Relaxed structures from a DFT study of these cases:
- a 2-atom Mn cluster on Cu(100)
- a single Mn adatom on Cu(100)
- a 3-atom Mn cluster on Cu(100)
- a 4-atom Mn cluster on Cu(100)
- a 5-atom Mn cluster on Cu(100)
- a 6-atom Mn cluster on Cu(100)

They can include metastable forms and reference structures, such as a clean host or a free molecule. Learned potentials proposed many of the starting structures, and made any amorphous part.

A slab (Cu80Mn, net moment 5.1 μB), relaxed in r2SCAN+rVV10 with the first 32 atoms held:
81
Lattice="10.0709 0 0 0 10.0709 0 0 0 25.6" pbc="T T F"
Cu 0 0 2
Cu 2.518 0 2
Cu 5.035 0 2
Cu 7.553 0 2
Cu 0 2.518 2
Cu 2.518 2.518 2
Cu 5.035 2.518 2
Cu 7.553 2.518 2
Cu 0 5.035 2
Cu 2.518 5.035 2
Cu 5.035 5.035 2
Cu 7.553 5.035 2
Cu 0 7.553 2
Cu 2.518 7.553 2
Cu 5.035 7.553 2
Cu 7.553 7.553 2
Cu 1.259 1.259 3.78
Cu 3.777 1.259 3.78
Cu 6.294 1.259 3.78
Cu 8.812 1.259 3.78
Cu 1.259 3.777 3.78
Cu 3.777 3.777 3.78
Cu 6.294 3.777 3.78
Cu 8.812 3.777 3.78
Cu 1.259 6.294 3.78
Cu 3.777 6.294 3.78
Cu 6.294 6.294 3.78
Cu 8.812 6.294 3.78
Cu 1.259 8.812 3.78
Cu 3.777 8.812 3.78
Cu 6.294 8.812 3.78
Cu 8.812 8.812 3.78
Cu 0.001 0.001 5.568
Cu 2.517 0.001 5.568
Cu 5.035 0.001 5.566
Cu 7.553 0.001 5.566
Cu 0.001 2.517 5.568
Cu 2.517 2.517 5.568
Cu 5.035 2.517 5.566
Cu 7.553 2.517 5.566
Cu 0.001 5.035 5.566
Cu 2.517 5.035 5.566
Cu 5.032 5.032 5.566
Cu 7.557 5.032 5.565
Cu 0.001 7.553 5.566
Cu 2.517 7.553 5.566
Cu 5.032 7.557 5.565
Cu 7.557 7.557 5.565
Cu 6.294 6.294 7.332
Cu 1.259 1.259 7.359
Cu 3.781 1.259 7.362
Cu 6.294 1.259 7.359
Cu 8.808 1.259 7.362
Cu 1.259 3.781 7.362
Cu 3.776 3.776 7.356
Cu 6.294 3.779 7.352
Cu 8.812 3.776 7.356
Cu 1.259 6.294 7.359
Cu 3.779 6.294 7.352
Cu 8.81 6.294 7.352
Cu 1.259 8.808 7.361
Cu 3.776 8.812 7.356
Cu 6.294 8.81 7.352
Cu 8.812 8.812 7.355
Cu -0.001 -0.001 9.086
Cu 2.519 -0.001 9.086
Cu -0.001 2.519 9.086
Cu 2.519 2.519 9.086
Cu 5.037 2.52 9.091
Cu 7.551 2.52 9.091
Cu 2.52 5.037 9.091
Cu 5.021 5.021 9.109
Cu 7.568 5.021 9.109
Cu 10.069 5.037 9.091
Cu 2.52 7.551 9.091
Cu 5.021 7.568 9.109
Cu 7.568 7.568 9.109
Cu 10.069 7.551 9.091
Cu 5.037 10.069 9.091
Cu 7.551 10.069 9.091
Mn 6.294 6.294 10.87

A slab (Cu80Mn, net moment 4.9 μB), relaxed in RPBE with the first 32 atoms held:
81
Lattice="10.3891 0 0 0 10.3891 0 0 0 26.409" pbc="T T F"
Cu 0 0 2.063
Cu 2.598 0 2.063
Cu 5.194 0 2.063
Cu 7.792 0 2.063
Cu 0 2.598 2.063
Cu 2.598 2.598 2.063
Cu 5.194 2.598 2.063
Cu 7.792 2.598 2.063
Cu 0 5.194 2.063
Cu 2.598 5.194 2.063
Cu 5.194 5.194 2.063
Cu 7.792 5.194 2.063
Cu 0 7.792 2.063
Cu 2.598 7.792 2.063
Cu 5.194 7.792 2.063
Cu 7.792 7.792 2.063
Cu 1.299 1.299 3.9
Cu 3.896 1.299 3.9
Cu 6.493 1.299 3.9
Cu 9.091 1.299 3.9
Cu 1.299 3.896 3.9
Cu 3.896 3.896 3.9
Cu 6.493 3.896 3.9
Cu 9.091 3.896 3.9
Cu 1.299 6.493 3.9
Cu 3.896 6.493 3.9
Cu 6.493 6.493 3.9
Cu 9.091 6.493 3.9
Cu 1.299 9.091 3.9
Cu 3.896 9.091 3.9
Cu 6.493 9.091 3.9
Cu 9.091 9.091 3.9
Cu 0 0 5.739
Cu 2.597 0 5.739
Cu 5.195 0.001 5.737
Cu 7.792 0.001 5.737
Cu 0 2.597 5.739
Cu 2.597 2.597 5.739
Cu 5.195 2.597 5.737
Cu 7.792 2.597 5.737
Cu 0.001 5.195 5.737
Cu 2.597 5.195 5.737
Cu 5.191 5.191 5.737
Cu 7.796 5.191 5.736
Cu 0.001 7.792 5.737
Cu 2.597 7.792 5.737
Cu 5.191 7.796 5.736
Cu 7.796 7.796 5.736
Cu 1.299 1.299 7.581
Cu 3.9 1.299 7.583
Cu 6.493 1.299 7.582
Cu 9.086 1.299 7.583
Cu 1.299 3.9 7.583
Cu 3.898 3.898 7.582
Cu 6.493 3.9 7.577
Cu 9.088 3.898 7.582
Cu 1.299 6.493 7.582
Cu 3.9 6.493 7.577
Cu 6.493 6.493 7.551
Cu 9.086 6.493 7.576
Cu 1.299 9.087 7.583
Cu 3.898 9.088 7.582
Cu 6.493 9.086 7.576
Cu 9.088 9.088 7.582
Cu -0.001 -0.001 9.354
Cu 2.598 -0.001 9.354
Cu -0.001 2.598 9.354
Cu 2.598 2.598 9.354
Cu 5.196 2.599 9.359
Cu 7.791 2.599 9.358
Cu 2.599 5.196 9.359
Cu 5.181 5.181 9.392
Cu 7.805 5.181 9.392
Cu 10.387 5.196 9.358
Cu 2.599 7.791 9.358
Cu 5.181 7.805 9.392
Cu 7.805 7.805 9.392
Cu 10.387 7.791 9.358
Cu 5.196 10.387 9.358
Cu 7.791 10.387 9.358
Mn 6.493 6.494 11.145

A slab (Cu80Mn, net moment 4.7 μB), relaxed in PBEsol with the first 32 atoms held:
81
Lattice="10.08 0 0 0 10.08 0 0 0 25.623" pbc="T T F"
Cu 0 0 2.002
Cu 2.52 0 2.002
Cu 5.04 0 2.002
Cu 7.56 0 2.002
Cu 0 2.52 2.002
Cu 2.52 2.52 2.002
Cu 5.04 2.52 2.002
Cu 7.56 2.52 2.002
Cu 0 5.04 2.002
Cu 2.52 5.04 2.002
Cu 5.04 5.04 2.002
Cu 7.56 5.04 2.002
Cu 0 7.56 2.002
Cu 2.52 7.56 2.002
Cu 5.04 7.56 2.002
Cu 7.56 7.56 2.002
Cu 1.26 1.26 3.783
Cu 3.78 1.26 3.783
Cu 6.3 1.26 3.783
Cu 8.82 1.26 3.783
Cu 1.26 3.78 3.783
Cu 3.78 3.78 3.783
Cu 6.3 3.78 3.783
Cu 8.82 3.78 3.783
Cu 1.26 6.3 3.783
Cu 3.78 6.3 3.783
Cu 6.3 6.3 3.783
Cu 8.82 6.3 3.783
Cu 1.26 8.82 3.783
Cu 3.78 8.82 3.783
Cu 6.3 8.82 3.783
Cu 8.82 8.82 3.783
Cu 0.001 0.001 5.569
Cu 2.519 0.001 5.569
Cu 5.04 0.001 5.567
Cu 7.56 0.001 5.567
Cu 0.001 2.519 5.569
Cu 2.519 2.519 5.569
Cu 5.04 2.519 5.567
Cu 7.56 2.519 5.567
Cu 0.001 5.04 5.567
Cu 2.519 5.04 5.567
Cu 5.037 5.037 5.568
Cu 7.563 5.037 5.568
Cu 0.001 7.56 5.567
Cu 2.519 7.56 5.567
Cu 5.037 7.563 5.568
Cu 7.563 7.563 5.567
Cu 6.3 6.3 7.336
Cu 1.26 1.26 7.358
Cu 3.784 1.26 7.36
Cu 6.3 1.26 7.359
Cu 8.816 1.26 7.36
Cu 1.26 3.784 7.36
Cu 3.78 3.78 7.355
Cu 6.3 3.782 7.352
Cu 8.82 3.78 7.355
Cu 1.26 6.3 7.359
Cu 3.782 6.3 7.352
Cu 8.818 6.3 7.352
Cu 1.26 8.816 7.36
Cu 3.78 8.82 7.355
Cu 6.3 8.818 7.352
Cu 8.82 8.82 7.355
Cu -0.001 -0.001 9.082
Cu 2.521 -0.001 9.082
Cu -0.001 2.521 9.082
Cu 2.521 2.521 9.082
Cu 5.041 2.521 9.087
Cu 7.559 2.521 9.087
Cu 2.521 5.041 9.087
Cu 5.022 5.023 9.11
Cu 7.578 5.022 9.11
Cu 10.079 5.041 9.087
Cu 2.521 7.559 9.087
Cu 5.023 7.578 9.11
Cu 7.578 7.578 9.11
Cu 10.079 7.559 9.087
Cu 5.041 10.079 9.087
Cu 7.559 10.079 9.087
Mn 6.3 6.3 10.786

A slab (Cu80Mn2), relaxed in r2SCAN+rVV10 with the first 32 atoms held:
82
Lattice="10.0709 0 0 0 10.0709 0 0 0 25.6" pbc="T T F"
Cu 0 0 2
Cu 2.518 0 2
Cu 5.035 0 2
Cu 7.553 0 2
Cu 0 2.518 2
Cu 2.518 2.518 2
Cu 5.035 2.518 2
Cu 7.553 2.518 2
Cu 0 5.035 2
Cu 2.518 5.035 2
Cu 5.035 5.035 2
Cu 7.553 5.035 2
Cu 0 7.553 2
Cu 2.518 7.553 2
Cu 5.035 7.553 2
Cu 7.553 7.553 2
Cu 1.259 1.259 3.78
Cu 3.777 1.259 3.78
Cu 6.294 1.259 3.78
Cu 8.812 1.259 3.78
Cu 1.259 3.777 3.78
Cu 3.777 3.777 3.78
Cu 6.294 3.777 3.78
Cu 8.812 3.777 3.78
Cu 1.259 6.294 3.78
Cu 3.777 6.294 3.78
Cu 6.294 6.294 3.78
Cu 8.812 6.294 3.78
Cu 1.259 8.812 3.78
Cu 3.777 8.812 3.78
Cu 6.294 8.812 3.78
Cu 8.812 8.812 3.78
Cu 0.008 0 5.561
Cu 2.51 0 5.562
Cu 5.034 0 5.56
Cu 7.554 0 5.56
Cu 0.001 2.518 5.565
Cu 2.517 2.518 5.565
Cu 5.037 2.521 5.57
Cu 7.552 2.521 5.57
Cu 2.52 5.035 5.566
Cu 5.034 5.035 5.563
Cu 7.555 5.035 5.563
Cu 10.069 5.035 5.566
Cu 5.037 7.55 5.57
Cu 7.552 7.55 5.57
Cu 0.001 7.553 5.565
Cu 2.517 7.553 5.565
Cu 3.775 1.254 7.346
Cu 6.294 1.257 7.343
Cu 8.814 1.254 7.346
Cu 3.775 8.818 7.346
Cu 6.294 8.814 7.343
Cu 8.814 8.818 7.346
Cu 1.259 1.263 7.361
Cu 1.259 3.78 7.358
Cu 3.78 3.779 7.355
Cu 6.294 3.791 7.359
Cu 8.809 3.779 7.355
Cu 1.259 6.291 7.358
Cu 3.78 6.292 7.355
Cu 6.294 6.28 7.359
Cu 8.809 6.292 7.355
Cu 1.259 8.809 7.361
Cu 2.521 0 9.08
Cu 5.041 0 9.093
Cu 7.548 0 9.093
Cu 10.068 0 9.08
Cu 2.521 2.519 9.085
Cu 5.018 2.485 9.092
Cu 7.571 2.485 9.092
Cu 10.067 2.519 9.085
Cu 0.006 5.035 9.093
Cu 2.511 5.035 9.093
Cu 2.521 7.552 9.085
Cu 5.018 7.586 9.092
Cu 7.571 7.586 9.092
Cu 10.067 7.552 9.085
Cu 4.984 5.036 9.157
Cu 7.604 5.035 9.157
Mn 6.294 3.671 10.887
Mn 6.295 6.4 10.887

A slab (Cu80Mn2), relaxed in RPBE with the first 32 atoms held:
82
Lattice="10.3891 0 0 0 10.3891 0 0 0 26.409" pbc="T T F"
Cu 0 0 2.063
Cu 2.598 0 2.063
Cu 5.194 0 2.063
Cu 7.792 0 2.063
Cu 0 2.598 2.063
Cu 2.598 2.598 2.063
Cu 5.194 2.598 2.063
Cu 7.792 2.598 2.063
Cu 0 5.194 2.063
Cu 2.598 5.194 2.063
Cu 5.194 5.194 2.063
Cu 7.792 5.194 2.063
Cu 0 7.792 2.063
Cu 2.598 7.792 2.063
Cu 5.194 7.792 2.063
Cu 7.792 7.792 2.063
Cu 1.299 1.299 3.9
Cu 3.896 1.299 3.9
Cu 6.493 1.299 3.9
Cu 9.091 1.299 3.9
Cu 1.299 3.896 3.9
Cu 3.896 3.896 3.9
Cu 6.493 3.896 3.9
Cu 9.091 3.896 3.9
Cu 1.299 6.493 3.9
Cu 3.896 6.493 3.9
Cu 6.493 6.493 3.9
Cu 9.091 6.493 3.9
Cu 1.299 9.091 3.9
Cu 3.896 9.091 3.9
Cu 6.493 9.091 3.9
Cu 9.091 9.091 3.9
Cu 0.005 0 5.737
Cu 2.592 0 5.737
Cu 5.194 0 5.736
Cu 7.792 0 5.736
Cu 0 2.597 5.737
Cu 2.597 2.597 5.737
Cu 5.196 2.599 5.742
Cu 7.79 2.599 5.742
Cu 2.599 5.195 5.737
Cu 5.192 5.195 5.734
Cu 7.795 5.195 5.734
Cu 10.387 5.195 5.737
Cu 0 7.793 5.737
Cu 2.597 7.793 5.737
Cu 5.196 7.791 5.742
Cu 7.79 7.791 5.742
Cu 1.299 1.302 7.586
Cu 3.9 1.297 7.579
Cu 6.493 1.302 7.577
Cu 9.087 1.297 7.579
Cu 1.299 3.898 7.579
Cu 3.901 3.896 7.579
Cu 6.493 3.909 7.576
Cu 9.086 3.896 7.578
Cu 1.299 6.492 7.579
Cu 3.901 6.493 7.579
Cu 6.493 6.481 7.576
Cu 9.086 6.493 7.578
Cu 1.299 9.087 7.586
Cu 3.899 9.092 7.579
Cu 6.493 9.088 7.577
Cu 9.087 9.092 7.579
Cu 2.6 0 9.352
Cu 5.199 0 9.365
Cu 7.788 0 9.365
Cu 10.387 0 9.352
Cu 2.601 2.599 9.355
Cu 5.184 2.576 9.389
Cu 7.803 2.576 9.39
Cu 10.385 2.599 9.355
Cu 0.011 5.195 9.358
Cu 2.586 5.195 9.358
Cu 5.132 5.195 9.418
Cu 7.855 5.195 9.418
Cu 2.601 7.791 9.355
Cu 5.184 7.814 9.389
Cu 7.803 7.814 9.389
Cu 10.385 7.791 9.355
Mn 6.493 3.871 11.169
Mn 6.493 6.519 11.169

A slab (Cu80Mn2), relaxed in PBEsol with the first 32 atoms held:
82
Lattice="10.08 0 0 0 10.08 0 0 0 25.623" pbc="T T F"
Cu 0 0 2.002
Cu 2.52 0 2.002
Cu 5.04 0 2.002
Cu 7.56 0 2.002
Cu 0 2.52 2.002
Cu 2.52 2.52 2.002
Cu 5.04 2.52 2.002
Cu 7.56 2.52 2.002
Cu 0 5.04 2.002
Cu 2.52 5.04 2.002
Cu 5.04 5.04 2.002
Cu 7.56 5.04 2.002
Cu 0 7.56 2.002
Cu 2.52 7.56 2.002
Cu 5.04 7.56 2.002
Cu 7.56 7.56 2.002
Cu 1.26 1.26 3.783
Cu 3.78 1.26 3.783
Cu 6.3 1.26 3.783
Cu 8.82 1.26 3.783
Cu 1.26 3.78 3.783
Cu 3.78 3.78 3.783
Cu 6.3 3.78 3.783
Cu 8.82 3.78 3.783
Cu 1.26 6.3 3.783
Cu 3.78 6.3 3.783
Cu 6.3 6.3 3.783
Cu 8.82 6.3 3.783
Cu 1.26 8.82 3.783
Cu 3.78 8.82 3.783
Cu 6.3 8.82 3.783
Cu 8.82 8.82 3.783
Cu 0.006 0 5.566
Cu 2.515 0 5.566
Cu 5.04 0 5.566
Cu 7.56 0 5.565
Cu 0 2.519 5.566
Cu 2.52 2.519 5.566
Cu 5.042 2.522 5.572
Cu 7.558 2.522 5.572
Cu 2.522 5.04 5.566
Cu 5.039 5.04 5.566
Cu 7.561 5.04 5.566
Cu 10.078 5.04 5.566
Cu 0 7.561 5.566
Cu 2.52 7.561 5.566
Cu 5.042 7.558 5.572
Cu 7.558 7.558 5.571
Cu 1.26 1.263 7.361
Cu 3.781 1.257 7.352
Cu 6.3 1.262 7.352
Cu 8.819 1.257 7.351
Cu 1.26 3.781 7.354
Cu 3.782 3.779 7.352
Cu 6.3 3.793 7.36
Cu 8.818 3.779 7.352
Cu 1.26 6.299 7.354
Cu 3.782 6.301 7.352
Cu 6.3 6.288 7.36
Cu 8.818 6.301 7.352
Cu 1.26 8.817 7.361
Cu 3.781 8.824 7.352
Cu 6.3 8.818 7.352
Cu 8.819 8.824 7.351
Cu 2.523 0 9.079
Cu 5.045 0 9.091
Cu 7.556 0 9.091
Cu 10.077 0 9.078
Cu 2.523 2.522 9.082
Cu 5.024 2.494 9.106
Cu 7.577 2.495 9.106
Cu 10.077 2.522 9.082
Cu 0.014 5.04 9.086
Cu 2.506 5.04 9.086
Cu 4.965 5.04 9.143
Cu 7.635 5.04 9.143
Cu 2.523 7.558 9.082
Cu 5.024 7.586 9.106
Cu 7.577 7.586 9.106
Cu 10.077 7.558 9.082
Mn 6.3 3.762 10.805
Mn 6.3 6.318 10.805

A slab (Cu80Mn3, net moment 5 μB), relaxed in r2SCAN+rVV10 with the first 32 atoms held:
83
Lattice="10.0709 0 0 0 10.0709 0 0 0 25.6" pbc="T T F"
Cu 0 0 2
Cu 2.518 0 2
Cu 5.035 0 2
Cu 7.553 0 2
Cu 0 2.518 2
Cu 2.518 2.518 2
Cu 5.035 2.518 2
Cu 7.553 2.518 2
Cu 0 5.035 2
Cu 2.518 5.035 2
Cu 5.035 5.035 2
Cu 7.553 5.035 2
Cu 0 7.553 2
Cu 2.518 7.553 2
Cu 5.035 7.553 2
Cu 7.553 7.553 2
Cu 1.259 1.259 3.78
Cu 3.777 1.259 3.78
Cu 6.294 1.259 3.78
Cu 8.812 1.259 3.78
Cu 1.259 3.777 3.78
Cu 3.777 3.777 3.78
Cu 6.294 3.777 3.78
Cu 8.812 3.777 3.78
Cu 1.259 6.294 3.78
Cu 3.777 6.294 3.78
Cu 6.294 6.294 3.78
Cu 8.812 6.294 3.78
Cu 1.259 8.812 3.78
Cu 3.777 8.812 3.78
Cu 6.294 8.812 3.78
Cu 8.812 8.812 3.78
Cu 0 -0.001 5.568
Cu 2.517 0.006 5.562
Cu 5.032 0.004 5.563
Cu 0.001 2.516 5.562
Cu 2.524 2.512 5.561
Cu 5.029 2.519 5.563
Cu 7.551 2.518 5.562
Cu 2.52 5.034 5.562
Cu 5.036 5.035 5.568
Cu 7.558 5.037 5.568
Cu 10.067 5.04 5.576
Cu 10.07 7.548 5.567
Cu 2.517 7.555 5.562
Cu 5.037 7.553 5.569
Cu 7.554 7.552 5.559
Cu 7.553 10.069 5.569
Cu 6.292 1.267 7.348
Cu 8.809 1.259 7.348
Cu 1.267 3.768 7.34
Cu 8.808 3.772 7.347
Cu 1.263 6.298 7.347
Cu 3.776 6.298 7.348
Cu 6.305 6.29 7.346
Cu 3.769 8.815 7.348
Cu 6.293 8.813 7.342
Cu 8.816 8.802 7.345
Cu 1.255 1.259 7.355
Cu 3.778 1.258 7.367
Cu 3.776 3.78 7.355
Cu 6.295 3.776 7.35
Cu 8.805 6.301 7.376
Cu 1.259 8.812 7.35
Cu 0.003 0.022 9.106
Cu 5.035 0 9.084
Cu 7.535 0.031 9.093
Cu 2.515 2.521 9.08
Cu 5.039 2.528 9.087
Cu 7.557 2.505 9.103
Cu 10.066 2.516 9.094
Cu 0.04 4.996 9.071
Cu 2.52 5.041 9.094
Cu 5.014 5.033 9.106
Cu 7.545 4.969 9.144
Cu 2.53 7.55 9.103
Cu 0.067 7.561 9.144
Cu 5.005 7.571 9.093
Cu 7.521 7.586 9.131
Cu 2.508 10.068 9.087
Mn 8.945 6.161 10.891
Mn 6.249 6.33 10.901
Mn 8.777 8.858 10.901

A slab (Cu80Mn3, net moment 4.8 μB), relaxed in RPBE with the first 32 atoms held:
83
Lattice="10.3891 0 0 0 10.3891 0 0 0 26.409" pbc="T T F"
Cu 0 0 2.063
Cu 2.598 0 2.063
Cu 5.194 0 2.063
Cu 7.792 0 2.063
Cu 0 2.598 2.063
Cu 2.598 2.598 2.063
Cu 5.194 2.598 2.063
Cu 7.792 2.598 2.063
Cu 0 5.194 2.063
Cu 2.598 5.194 2.063
Cu 5.194 5.194 2.063
Cu 7.792 5.194 2.063
Cu 0 7.792 2.063
Cu 2.598 7.792 2.063
Cu 5.194 7.792 2.063
Cu 7.792 7.792 2.063
Cu 1.299 1.299 3.9
Cu 3.896 1.299 3.9
Cu 6.493 1.299 3.9
Cu 9.091 1.299 3.9
Cu 1.299 3.896 3.9
Cu 3.896 3.896 3.9
Cu 6.493 3.896 3.9
Cu 9.091 3.896 3.9
Cu 1.299 6.493 3.9
Cu 3.896 6.493 3.9
Cu 6.493 6.493 3.9
Cu 9.091 6.493 3.9
Cu 1.299 9.091 3.9
Cu 3.896 9.091 3.9
Cu 6.493 9.091 3.9
Cu 9.091 9.091 3.9
Cu 0.002 0.001 5.739
Cu 2.596 0.007 5.735
Cu 5.189 0.006 5.733
Cu 7.792 0.001 5.737
Cu 0.002 2.595 5.737
Cu 2.602 2.593 5.738
Cu 5.188 2.599 5.736
Cu 7.791 2.598 5.736
Cu 2.6 5.193 5.737
Cu 5.194 5.193 5.739
Cu 7.798 5.193 5.739
Cu 10.387 5.197 5.748
Cu 0.002 7.786 5.739
Cu 2.597 7.793 5.736
Cu 5.194 7.792 5.738
Cu 7.793 7.791 5.731
Cu 1.291 1.295 7.587
Cu 3.895 1.299 7.592
Cu 6.491 1.305 7.574
Cu 9.089 1.294 7.577
Cu 1.303 3.892 7.574
Cu 3.9 3.904 7.587
Cu 6.494 3.897 7.577
Cu 9.089 3.894 7.576
Cu 1.301 6.495 7.576
Cu 3.901 6.495 7.577
Cu 6.503 6.487 7.562
Cu 9.085 6.499 7.595
Cu 1.297 9.09 7.576
Cu 3.89 9.092 7.574
Cu 6.488 9.096 7.557
Cu 9.097 9.082 7.562
Cu 5.193 0.002 9.353
Cu 7.775 0.027 9.377
Cu 10.383 0.008 9.4
Cu 2.595 2.6 9.353
Cu 5.198 2.608 9.358
Cu 7.794 2.579 9.368
Cu 10.385 2.593 9.363
Cu 7.787 5.116 9.426
Cu 0.03 5.165 9.368
Cu 2.601 5.199 9.363
Cu 5.186 5.201 9.401
Cu 0.078 7.797 9.426
Cu 2.616 7.79 9.368
Cu 5.168 7.809 9.377
Cu 7.748 7.836 9.372
Cu 2.586 10.386 9.358
Mn 9.158 6.426 11.151
Mn 6.525 6.558 11.166
Mn 9.026 9.06 11.166

A slab (Cu80Mn3, net moment 4.7 μB), relaxed in PBEsol with the first 32 atoms held:
83
Lattice="10.08 0 0 0 10.08 0 0 0 25.623" pbc="T T F"
Cu 0 0 2.002
Cu 2.52 0 2.002
Cu 5.04 0 2.002
Cu 7.56 0 2.002
Cu 0 2.52 2.002
Cu 2.52 2.52 2.002
Cu 5.04 2.52 2.002
Cu 7.56 2.52 2.002
Cu 0 5.04 2.002
Cu 2.52 5.04 2.002
Cu 5.04 5.04 2.002
Cu 7.56 5.04 2.002
Cu 0 7.56 2.002
Cu 2.52 7.56 2.002
Cu 5.04 7.56 2.002
Cu 7.56 7.56 2.002
Cu 1.26 1.26 3.783
Cu 3.78 1.26 3.783
Cu 6.3 1.26 3.783
Cu 8.82 1.26 3.783
Cu 1.26 3.78 3.783
Cu 3.78 3.78 3.783
Cu 6.3 3.78 3.783
Cu 8.82 3.78 3.783
Cu 1.26 6.3 3.783
Cu 3.78 6.3 3.783
Cu 6.3 6.3 3.783
Cu 8.82 6.3 3.783
Cu 1.26 8.82 3.783
Cu 3.78 8.82 3.783
Cu 6.3 8.82 3.783
Cu 8.82 8.82 3.783
Cu 0.002 0.002 5.568
Cu 2.519 0.008 5.566
Cu 5.033 0.007 5.562
Cu 7.561 0.002 5.566
Cu 0.002 2.518 5.568
Cu 2.524 2.517 5.57
Cu 5.032 2.522 5.566
Cu 7.56 2.52 5.566
Cu 0 5.04 5.576
Cu 2.522 5.039 5.568
Cu 5.039 5.038 5.568
Cu 7.566 5.037 5.569
Cu 0.003 7.554 5.569
Cu 2.52 7.56 5.566
Cu 5.038 7.559 5.567
Cu 7.562 7.558 5.563
Cu 6.304 6.289 7.336
Cu 6.289 8.831 7.325
Cu 8.832 8.816 7.336
Cu 1.252 1.257 7.365
Cu 3.778 1.262 7.369
Cu 6.296 1.267 7.35
Cu 8.818 1.255 7.356
Cu 1.265 3.776 7.353
Cu 3.783 3.789 7.366
Cu 6.298 3.777 7.351
Cu 8.82 3.775 7.353
Cu 1.266 6.301 7.353
Cu 3.785 6.302 7.356
Cu 8.821 6.299 7.368
Cu 1.263 8.822 7.351
Cu 3.773 8.824 7.35
Cu 5.037 0.004 9.085
Cu 7.537 0.025 9.103
Cu 10.072 0.008 9.129
Cu 2.517 2.523 9.084
Cu 5.044 2.532 9.089
Cu 7.562 2.497 9.099
Cu 10.074 2.517 9.096
Cu 0.028 5.012 9.099
Cu 2.523 5.046 9.096
Cu 5.032 5.048 9.129
Cu 7.554 4.953 9.142
Cu 0.088 7.567 9.142
Cu 2.543 7.559 9.099
Cu 5.016 7.583 9.103
Cu 7.518 7.603 9.056
Cu 2.508 10.076 9.089
Mn 8.851 6.268 10.798
Mn 6.363 6.381 10.83
Mn 8.739 8.759 10.83

A slab (Cu80Mn4), relaxed in r2SCAN+rVV10 with the first 32 atoms held:
84
Lattice="10.0709 0 0 0 10.0709 0 0 0 25.6" pbc="T T F"
Cu 0 0 2
Cu 2.518 0 2
Cu 5.035 0 2
Cu 7.553 0 2
Cu 0 2.518 2
Cu 2.518 2.518 2
Cu 5.035 2.518 2
Cu 7.553 2.518 2
Cu 0 5.035 2
Cu 2.518 5.035 2
Cu 5.035 5.035 2
Cu 7.553 5.035 2
Cu 0 7.553 2
Cu 2.518 7.553 2
Cu 5.035 7.553 2
Cu 7.553 7.553 2
Cu 1.259 1.259 3.78
Cu 3.777 1.259 3.78
Cu 6.294 1.259 3.78
Cu 8.812 1.259 3.78
Cu 1.259 3.777 3.78
Cu 3.777 3.777 3.78
Cu 6.294 3.777 3.78
Cu 8.812 3.777 3.78
Cu 1.259 6.294 3.78
Cu 3.777 6.294 3.78
Cu 6.294 6.294 3.78
Cu 8.812 6.294 3.78
Cu 1.259 8.812 3.78
Cu 3.777 8.812 3.78
Cu 6.294 8.812 3.78
Cu 8.812 8.812 3.78
Cu 0.004 0 5.559
Cu 2.518 0 5.552
Cu 5.032 0 5.56
Cu 7.553 0 5.561
Cu 2.518 2.514 5.559
Cu 5.037 2.519 5.57
Cu 7.553 2.524 5.572
Cu 10.07 2.519 5.569
Cu 2.518 5.035 5.561
Cu 5.041 5.035 5.572
Cu 7.553 5.036 5.562
Cu 10.065 5.035 5.572
Cu 7.553 7.548 5.572
Cu -0.001 7.552 5.569
Cu 2.518 7.557 5.559
Cu 5.037 7.552 5.57
Cu 1.263 1.255 7.345
Cu 3.772 1.254 7.345
Cu 6.296 1.253 7.346
Cu 8.81 1.253 7.346
Cu 1.265 3.779 7.346
Cu 3.77 3.779 7.346
Cu 1.265 6.292 7.346
Cu 3.771 6.292 7.346
Cu 1.264 8.817 7.344
Cu 3.772 8.816 7.345
Cu 6.296 8.818 7.346
Cu 8.81 8.819 7.346
Cu 6.297 3.779 7.361
Cu 8.809 3.78 7.361
Cu 6.297 6.292 7.36
Cu 8.809 6.292 7.36
Cu 2.518 -0.001 9.078
Cu 5.038 0 9.094
Cu 7.553 0 9.116
Cu 10.068 0.001 9.094
Cu 7.553 2.448 9.136
Cu 0.03 2.489 9.082
Cu 2.518 2.52 9.094
Cu 5.005 2.488 9.081
Cu 0.07 5.036 9.136
Cu 2.518 5.035 9.116
Cu 4.965 5.036 9.136
Cu 7.553 5.036 9.137
Cu 2.518 7.55 9.094
Cu 0.03 7.584 9.081
Cu 5.006 7.583 9.082
Cu 7.553 7.623 9.136
Mn 6.196 3.679 10.915
Mn 8.908 3.681 10.916
Mn 6.198 6.391 10.916
Mn 8.91 6.393 10.916
